molybdenum monocarbide (MoC) [P-6m2], vacancy-mediated migration of Ge, C-site substitutional–vacancy pair, vacancy also on the C site
functional: r²SCAN
Bader charge of Ge (in the lowest state): -0.37 e
magnetic moment of Ge (in the lowest state): 0 μB
relaxation volume (in the lowest state): 11.0 Å³
shortest Ge-Mo distance (in the lowest state): 2.33 Å
shortest Ge-C distance (in the lowest state): 2.83 Å

cubic yttrium oxide [Ia-3], Ge_Y-Ge_Y complex, charge +2, on the Y site with 6 O at 2.25 to 2.33 Å, atom: Ge with 4 O at 1.79 to 1.82 Å, part of the defect
functional: r²SCAN
Bader charge of Ge (ground state): 2.40 e

aluminum nitride (AlN), S_N-Ge_Al complex, charge -2, atom: Ge with 2 N at 2.01 to 2.46 Å, 1 S at 2.32 Å and 3 Al at 2.44 to 2.62 Å, part of the defect
functional: r²SCAN
Bader charge of Ge (ground state): -0.16 e

AlCTi₂ [P6₃/mmc], vacancy-mediated migration of Ge, Al-site substitutional–vacancy pair, vacancy also on the Al site
functional: r²SCAN
Bader charge of Ge (at the transition state): -1.39 e
magnetic moment of Ge (at the transition state): 0 μB
relaxation volume (at the transition state): -0.8 Å³
shortest Ge-Ti distance (at the transition state): 2.85 Å
shortest Ge-Al distance (at the transition state): 3.10 Å